Computed values

[r²SCAN] NiCuZn₄ (C2/m): bandwidth of hyperbolic dispersion = 0.00 eV, average interband dielectric loss factor ε″ over the 800–2500 nm band = 32
[r²SCAN] SrIrSn₂ (P2₁/m): bandwidth of hyperbolic dispersion = 0.00 eV, average interband dielectric loss factor ε″ over the 800–2500 nm band = 26
[r²SCAN] Ni₂IrZn₈ (C2/m): bandwidth of hyperbolic dispersion = 0.00 eV, average interband dielectric loss factor ε″ over the 800–2500 nm band = 41
[r²SCAN] Y₂Ni₄CuAs₃ (P4̄m2): bandwidth of hyperbolic dispersion = 0.00 eV, average interband dielectric loss factor ε″ over the 800–2500 nm band = 32
[r²SCAN] Mg2Ir3Zn6 (C2/m): bandwidth of hyperbolic dispersion = 0.00 eV, average interband dielectric loss factor ε″ over the 800–2500 nm band = 33
[r²SCAN] Zr₆IrIn (R3̄): bandwidth of hyperbolic dispersion = 0.00 eV, average interband dielectric loss factor ε″ over the 800–2500 nm band = 46
[r2SCAN+rVV10] Ba₂AuZnN (P2₁/m): bandwidth of hyperbolic dispersion = 0.00 eV, average interband dielectric loss factor ε″ over the 800–2500 nm band = 13
[r2SCAN+rVV10] BaSr₃Pd (Cmmm): bandwidth of hyperbolic dispersion = 0.00 eV, average interband dielectric loss factor ε″ over the 800–2500 nm band = 31
[r²SCAN] Cu₂PtAl (I4̄m2): bandwidth of hyperbolic dispersion = 0.00 eV, average interband dielectric loss factor ε″ over the 800–2500 nm band = 29
[r²SCAN] La3Hf2N6 (I4/mmm): bandwidth of hyperbolic dispersion = 0.51 eV, average interband dielectric loss factor ε″ over the 800–2500 nm band = 1.8
[r2SCAN+rVV10] BiSn₂Te₃ (Immm): bandwidth of hyperbolic dispersion = 0.00 eV, average interband dielectric loss factor ε″ over the 800–2500 nm band = 48
[r²SCAN] La₂IrAl₃ (R3̄m): bandwidth of hyperbolic dispersion = 0.00 eV, average interband dielectric loss factor ε″ over the 800–2500 nm band = 53
[r²SCAN] Ni8GeSi2 (Immm): bandwidth of hyperbolic dispersion = 0.00 eV, average interband dielectric loss factor ε″ over the 800–2500 nm band = 51
[r²SCAN] ScNbRh₂ (P4/mmm): bandwidth of hyperbolic dispersion = 0.00 eV, average interband dielectric loss factor ε″ over the 800–2500 nm band = 34
[r²SCAN] Sc₄Zn (I4/mmm): bandwidth of hyperbolic dispersion = 0.00 eV, average interband dielectric loss factor ε″ over the 800–2500 nm band = 30
[r²SCAN] Ca2Pt4AuGe3 (P-4m2): bandwidth of hyperbolic dispersion = 0.00 eV, average interband dielectric loss factor ε″ over the 800–2500 nm band = 33
[r²SCAN] MgGa₁₂Al₆ (R3̄): bandwidth of hyperbolic dispersion = 0.00 eV, average interband dielectric loss factor ε″ over the 800–2500 nm band = 118
[r2SCAN+rVV10] Ge₅SbTe₄ (I4/mmm): bandwidth of hyperbolic dispersion = 0.00 eV, average interband dielectric loss factor ε″ over the 800–2500 nm band = 101
[r²SCAN] Co₂Cu (P3̄m1): bandwidth of hyperbolic dispersion = 0.00 eV, average interband dielectric loss factor ε″ over the 800–2500 nm band = 30
[r²SCAN] Mg₄ZnGa₂ (R3̄m): bandwidth of hyperbolic dispersion = 0.00 eV, average interband dielectric loss factor ε″ over the 800–2500 nm band = 24
[r²SCAN] Ni₆ZnAl (P6̄m2): bandwidth of hyperbolic dispersion = 0.00 eV, average interband dielectric loss factor ε″ over the 800–2500 nm band = 52
[r²SCAN] LaNiCuP₂ (I4̄m2): bandwidth of hyperbolic dispersion = 0.00 eV, average interband dielectric loss factor ε″ over the 800–2500 nm band = 31
[r²SCAN] Nb₂W₃Mo (Cmmm): bandwidth of hyperbolic dispersion = 0.00 eV, average interband dielectric loss factor ε″ over the 800–2500 nm band = 30
[r²SCAN] Sc3Ag (Imma): bandwidth of hyperbolic dispersion = 0.00 eV, average interband dielectric loss factor ε″ over the 800–2500 nm band = 34